DFT results

AsCoZr [Pnma]; r2SCAN + spin-orbit coupling; magnetocrystalline anisotropy constant 0.047 MJ/m³; MAE 0.013 meV per magnetic atom
AgBr6TcTl [P312]; r2SCAN + spin-orbit coupling; magnetocrystalline anisotropy constant 0.065 MJ/m³
Ni2Pt9Rh [P4/mmm]; r2SCAN + spin-orbit coupling; magnetocrystalline anisotropy constant -0.98 MJ/m³
Sc2Hf2Co3 [R-3m]; r2SCAN + spin-orbit coupling; magnetocrystalline anisotropy constant -0.034 MJ/m³; MAE -0.0086 meV per magnetic atom
La2MgNi16 [R3m]; r2SCAN + spin-orbit coupling; magnetocrystalline anisotropy constant 0.97 MJ/m³; MAE 0.093 meV per magnetic atom; anisotropy field Ba 7.5 T; hardness parameter κ 3.41; theoretical (BH)_max 21 kJ/m³
Fe2MnGa [Immm]; r2SCAN + spin-orbit coupling; magnetocrystalline anisotropy constant 0.24 MJ/m³; MAE 0.026 meV per magnetic atom; anisotropy field Ba 0.32 T; hardness parameter κ 0.29; theoretical (BH)_max 407 kJ/m³
Ge6HfMn6 [P6/mmm]; r2SCAN + spin-orbit coupling; magnetocrystalline anisotropy constant -0.28 MJ/m³; MAE -0.053 meV per magnetic atom
Pd2TaTi3 [P4/mmm]; r2SCAN + spin-orbit coupling; magnetocrystalline anisotropy constant 0.67 MJ/m³; MAE 0.41 meV per magnetic atom
Fe2Ni6V [C2/m]; r2SCAN + spin-orbit coupling; magnetocrystalline anisotropy constant 0.087 MJ/m³; MAE 0.0060 meV per magnetic atom; anisotropy field Ba 0.24 T; hardness parameter κ 0.36; theoretical (BH)_max 129 kJ/m³
Co8Mo [I4/mmm]; r2SCAN + spin-orbit coupling; magnetocrystalline anisotropy constant -0.41 MJ/m³; MAE -0.033 meV per magnetic atom
CoRu3 [P-6m2]; r2SCAN + spin-orbit coupling; magnetocrystalline anisotropy constant -0.59 MJ/m³; MAE -0.19 meV per magnetic atom
Co8Hf3Mg [P3m1]; r2SCAN + spin-orbit coupling; magnetocrystalline anisotropy constant -0.34 MJ/m³; MAE -0.043 meV per magnetic atom
CsGdTe2 [R-3m]; r2SCAN + spin-orbit coupling; magnetocrystalline anisotropy constant 0.25 MJ/m³; MAE 0.25 meV per magnetic atom
CoNiPt [I4mm]; r2SCAN + spin-orbit coupling; magnetocrystalline anisotropy constant 0.065 MJ/m³; MAE 0.0076 meV per magnetic atom
RhSiV [Pnma]; r2SCAN + spin-orbit coupling; magnetocrystalline anisotropy constant 0.67 MJ/m³; MAE 0.17 meV per magnetic atom
Pd5Rh [P4/mmm]; r2SCAN + spin-orbit coupling; magnetocrystalline anisotropy constant 0.081 MJ/m³; MAE 0.045 meV per magnetic atom
Co2NiGe [I4/mmm]; r2SCAN + spin-orbit coupling; magnetocrystalline anisotropy constant -0.096 MJ/m³; MAE -0.0091 meV per magnetic atom
Fe3Ge2Zr [P63/mmc]; r2SCAN + spin-orbit coupling; magnetocrystalline anisotropy constant 0.12 MJ/m³; MAE 0.022 meV per magnetic atom
MnRhZn2 [I4/mmm]; r2SCAN + spin-orbit coupling; magnetocrystalline anisotropy constant -0.15 MJ/m³; MAE -0.051 meV per magnetic atom
Fe3Pd13 [Amm2]; r2SCAN + spin-orbit coupling; magnetocrystalline anisotropy constant 0.17 MJ/m³; MAE 0.082 meV per magnetic atom; anisotropy field Ba 0.59 T; hardness parameter κ 0.64; theoretical (BH)_max 102 kJ/m³
Ti2MnCo3 [P63/mmc]; r2SCAN + spin-orbit coupling; magnetocrystalline anisotropy constant 1.41 MJ/m³; MAE 0.17 meV per magnetic atom; anisotropy field Ba 5.5 T; hardness parameter κ 2.08; theoretical (BH)_max 81 kJ/m³
zinc-blende cobalt mononitride; r2SCAN + spin-orbit coupling; magnetocrystalline anisotropy constant -0.24 MJ/m³; MAE -0.029 meV per magnetic atom
FeNi6Pd [P4/mmm]; r2SCAN + spin-orbit coupling; magnetocrystalline anisotropy constant -0.024 MJ/m³; MAE -0.0019 meV per magnetic atom
CoGa2Ni9 [P4/mmm]; r2SCAN + spin-orbit coupling; magnetocrystalline anisotropy constant 0.28 MJ/m³; MAE 0.039 meV per magnetic atom; anisotropy field Ba 1.2 T; hardness parameter κ 1.04; theoretical (BH)_max 65 kJ/m³
Ba2LaOsO6 [Fm-3m]; r2SCAN + spin-orbit coupling; magnetocrystalline anisotropy constant 1.58 MJ/m³; MAE 1.6 meV per magnetic atom
Co3Pt [Pmmn]; r2SCAN + spin-orbit coupling; magnetocrystalline anisotropy constant 0.99 MJ/m³; MAE 0.099 meV per magnetic atom; anisotropy field Ba 1.7 T; hardness parameter κ 0.76; theoretical (BH)_max 426 kJ/m³; vs measured: Co3Pt (phase not stated): magnetic anisotropy constant 2 MJ/m³ (298 K)
Ni (nickel) [R-3m]; r2SCAN + spin-orbit coupling; magnetocrystalline anisotropy constant -0.22 MJ/m³; MAE -0.015 meV per magnetic atom; vs measured: Ni (phase not stated): magnetic anisotropy constant -0.005 MJ/m³ (298 K, K1, cubic)
TaMn2Fe5 [I4/mmm]; r2SCAN + spin-orbit coupling; magnetocrystalline anisotropy constant 1.22 MJ/m³; MAE 0.11 meV per magnetic atom
Mn3Si (trimanganese silicide) [I4/mmm]; r2SCAN + spin-orbit coupling; magnetocrystalline anisotropy constant 1.65 MJ/m³; anisotropy field Ba 16 T
Co15La2Mn2 [R-3m]; r2SCAN + spin-orbit coupling; magnetocrystalline anisotropy constant 0.80 MJ/m³; MAE 0.075 meV per magnetic atom; anisotropy field Ba 1.4 T; hardness parameter κ 0.70; theoretical (BH)_max 415 kJ/m³
Fe3Ni [P4/mmm]; r2SCAN + spin-orbit coupling; magnetocrystalline anisotropy constant -0.46 MJ/m³; MAE -0.033 meV per magnetic atom
Ag2FePd8 [C2/m]; r2SCAN + spin-orbit coupling; magnetocrystalline anisotropy constant 0.16 MJ/m³; MAE 0.17 meV per magnetic atom; anisotropy field Ba 1.0 T; hardness parameter κ 1.14; theoretical (BH)_max 31 kJ/m³